Calculated properties

Formula & Space group & Theory & Result & lab value \\
\hline
AcGaGe & P3m1 & r2SCAN & density ρ 7.90 g/cm^3; energy relative to the most stable decomposition products -21 meV/atom; atomization energy per atom 4.20 eV/atom; total DOS at the Fermi energy 0.17 per eV per atom & - \\
MgPd$_2$Ga$_2$Sn & R3m & r2SCAN & density ρ 7.15 g/cm^3; atomization energy per atom 3.59 eV/atom; total DOS at the Fermi energy 0.371 per eV per atom & - \\
YRu$_2$P$_2$ & I4/mmm & r2SCAN & density ρ 7.52 g/cm^3; energy relative to the most stable decomposition products -24 meV/atom; atomization energy per atom 5.83 eV/atom; total DOS at the Fermi energy 0.38 per eV per atom & - \\
D022 HfGa$_3$ & I4/mmm & r2SCAN & density ρ 9.59 g/cm^3; energy relative to the most stable decomposition products -37 meV/atom; atomization energy per atom 4.13 eV/atom; total DOS at the Fermi energy 0.24 per eV per atom & - \\
FePt$_7$O$_{16}$ & P$\bar{1}$ & r2SCAN & density ρ 10.83 g/cm^3; atomization energy per atom 4.44 eV/atom & - \\
MgBe2MoO6 & R-3 & r2SCAN+rVV10 & density ρ 4.16 g/cm^3; atomization energy per atom 5.81 eV/atom & - \\
NaLiHf2Ge2 & P-4m2 & PBE & density ρ 7.75 g/cm^3; energy relative to the most stable decomposition products 156 meV/atom; atomization energy per atom 4.18 eV/atom; total DOS at the Fermi energy 0.41 per eV per atom & - \\
BaZnSi & P6$_3$/mmc & r2SCAN & density ρ 4.75 g/cm^3; energy relative to the most stable decomposition products -30 meV/atom; atomization energy per atom 3.19 eV/atom; total DOS at the Fermi energy 0.21 per eV per atom & - \\
PbS2 & I4/mcm & r2SCAN+rVV10 & density ρ 6.42 g/cm^3; energy relative to the most stable decomposition products 27 meV/atom; atomization energy per atom 3.51 eV/atom & - \\
Cu$_3$TeI & P2$_1$3 & r2SCAN+rVV10 & density ρ 6.32 g/cm^3; energy relative to the most stable decomposition products 151 meV/atom; atomization energy per atom 3.24 eV/atom & - \\
YZrTe & I4/mmm & r2SCAN+rVV10 & density ρ 6.89 g/cm^3; energy relative to the most stable decomposition products 53 meV/atom; atomization energy per atom 5.27 eV/atom; total DOS at the Fermi energy 0.54 per eV per atom & - \\
LiTlP$_2$S$_6$ & P312 & optB86b-vdW & density ρ 3.60 g/cm^3; energy relative to the most stable decomposition products 46 meV/atom & - \\
NiPtSn$_2$ & P$\bar{3}$m1 & r2SCAN & density ρ 10.95 g/cm^3; energy relative to the most stable decomposition products -24 meV/atom; atomization energy per atom 4.65 eV/atom; total DOS at the Fermi energy 0.41 per eV per atom & - \\
LaNi2B2C & I4/mmm & r2SCAN & density ρ 6.90 g/cm^3; energy relative to the most stable decomposition products 3 meV/atom; atomization energy per atom 6.01 eV/atom; total DOS at the Fermi energy 0.36 per eV per atom & - \\
NiBe & Pm$\bar{3}$m & PBE & density ρ 6.32 g/cm^3; energy relative to the most stable decomposition products -148 meV/atom; atomization energy per atom 4.71 eV/atom; total DOS at the Fermi energy 0.60 per eV per atom & density = 6.25 g/cm³ (B2) \\
BaCa$_3$Hf$_2$O$_7$(O$_2$) & Pmc2$_1$ & r2SCAN & density ρ 5.90 g/cm^3; energy relative to the most stable decomposition products 67 meV/atom; atomization energy per atom 6.34 eV/atom & - \\